Calculations on a single Al adatom at an A step (with a square microfacet) of Hf(0001) with PBEsol yield a distance to the nearest Hf atom at the step's foot of 2.81 Å and an absolute Hirshfeld spin magnetic moment at the base of the step of 0.00 μ_B.